{"compound": "3C-SiC (F-43m) with Ga on 0.926% of the C sites (4.5×10²⁰ cm⁻³)", "system": "periodic array of neutral dopants, at the undoped r2SCAN lattice, no spin-orbit coupling", "method": "r2SCAN", "remark": "not checked against measurements", "calculated mean energy of the minority-spin Ga p level in the gap (above the valence band edge) [eV]": 1.06, "calculated bottom of the minority-spin Ga p level in the gap (above the valence band edge) [eV]": 1.01, "calculated top of the minority-spin Ga p level in the gap (above the valence band edge) [eV]": 1.11, "filling of the minority-spin Ga p level in the gap [%]": 67, "share on Ga of the minority-spin Ga p level in the gap [%]": 30}